Crystal & System & Method & Remark & l = 0 component of the spin population in the atom's PAW augmentation sphere [electrons] & n$_p$↑ − n$_p$↓ within the atomic PAW sphere [electrons] \\
\hline
non-crystalline InGaZnO$_4$ formed by cooling at 270 kelvin per picosecond & O atom (neighbours Ga at 1.85 Å (which has 4 O), Zn at 2.00 Å (4 O), Zn at 2.08 Å (5 O), Zn at 2.28 Å (5 O); H at 2.00 Å; 2.0 Å from the defect) at interstitial H (charge 0; as H on metal; nearest metals Zn at 1.8 Å, Ga at 2.3 Å, Zn at 2.4 Å, Ga at 2.5 Å and Ga at 3.3 Å) & HSE06 on r2SCAN geometries & a learned potential made the glass; the structure isn't a minimum in HSE06; this form is never the stable one in HSE06 & 0.009 & 0.108 \\